First-principles data

* undercoordinated Si atom with three O neighbours near the interface in model 2 of SiO2 on Si(001), 2.6 angstroms inside the SiO2 (amorphous) from interface 1: HSE06 (remark: one site in one model; its depth differs with its charge; this method missed its lab check) +1/0 CTL with respect to the VBM of Si 0.01 eV